r²SCAN gives Pd7InBi2 (I4/mmm) a zz component of the In electric-field-gradient tensor in its principal axis system of -1.94 ×10²¹ V/m², an asymmetry parameter η of the In EFG tensor of 0.00, an In quadrupolar coupling constant C_Q (absolute value) of 36.2 MHz, a max. NQR freq. (In) of 6.03 MHz, a zz component of the Bi electric-field-gradient tensor in its principal axis system of -28.5 ×10²¹ V/m² and an asymmetry parameter η of the Bi EFG tensor of 0.00. r2SCAN+rVV10 predicts that BiSb2Se3Y6 (C2/m, no. 12) has a zz component of the Bi electric-field-gradient tensor in its principal axis system of 3.78 ×10²¹ V/m², an asymmetry parameter η of the Bi EFG tensor of 0.09, a Bi quadrupolar coupling constant C_Q (absolute value) of 38.6 MHz, a max. NQR freq. (Bi) of 6.43 MHz, a zz component of the Sb electric-field-gradient tensor in its principal axis system of 2.37 ×10²¹ V/m² and an asymmetry parameter η of the Sb EFG tensor of 0.00.